DFT results

crystal  space group  functional  magnetic moment [μB per atom]
tetragonal La$_6$YSc  #123  r2SCAN  0.00
Tl2InUS4  P2/m  r2SCAN+rVV10  0.35
Na3MgMn2O6  P1  r2SCAN+U  0.00
Y2Ni3PtGe4  P-4m2  r2SCAN  0.08